{"formula": "VAlO4", "sg": "Cmm2", "xc": "r2SCAN+U", "crystal density [g/cc]": 4.18, "decomposition energy ΔEd (compound minus competing phases) [meV/atom]": 50}
{"formula": "C15 HfCo2", "sg": "Fd-3m", "xc": "r2SCAN, quasi-harmonic to first order", "r2SCAN-calculated average linear thermal expansivity at room temperature [10⁻⁶/K]": 8.7, "mean αL (r²SCAN, 300–1000 K) [10⁻⁶/K]": 9.2, "average Grüneisen parameter at room temperature (r2SCAN)": 1.64, "isochoric temperature derivative of pressure at room temperature from r2SCAN [MPa/K]": 4.70}
{"formula": "Ca2O2F2", "sg": "P-1", "case": "(001) slab", "xc": "r2SCAN+rVV10", "surface energy per unit area [J m-2]": 0.59}
{"formula": "ZnP2N4", "sg": "R-3", "xc": "fully quasi-harmonic phonons in HSE06 (with r2SCAN's k-mesh correction)", "αV/3 (300 K, full QHA, HSE06) [10⁻⁶/K]": 2.3}